Calculated properties

PET-OMAD-S (machine-learned potential) gives Cd3Se2Te (P3m1, no. 156) a lowest zone-center optical phonon frequency (negative if imaginary) of 18.65 cm^-1.